Computed values

the reaction N2* → 2 N* on Ru(0001) precovered with 9.8 NH per nm², 1.02 nm² cell by optB88-vdW//rev-vdW-DF2 (remark: the same calculation in rev-vdW-DF2 missed its lab check on clean surfaces' barriers; the barrier may be too high, as the path starts above the reactants' lowest state; the layer rearranges into a higher form than its reference, and a lower one may exist) => ETS − E(separately adsorbed products) 2.00 eV, Ea,app (from the gas-phase reactant) 2.15 eV, coverage-induced shift of the transition-state energy from its clean-surface value, both relative to the gas phase 1.33 eV
decomposition of surface-bound CO2 to surface-bound CO and O on Mo(110) with 5.3 coadsorbed C atoms per nm², 1.12 nm² of surface per periodic cell by optB88-vdW//rev-vdW-DF2 (remark: the same calculation in rev-vdW-DF2 missed its lab check on clean surfaces' barriers; the surface itself rearranges; the layer rearranges into a lower form than its reference; the layer has a lower arrangement that the search missed) => ETS − E(separately adsorbed products) 1.82 eV
H-precovered Rh(211) (15.0 × 10¹⁴ H cm⁻²): H2* → 2 H*, 1.07 nm² of surface per periodic cell by optB88-vdW//rev-vdW-DF2 (remark: the same calculation in rev-vdW-DF2 missed its lab check on clean surfaces' barriers; getting through the layer probably has a higher barrier) => ETS − E(separately adsorbed products) 0.66 eV, Ea,app (from the gas-phase reactant) 0.08 eV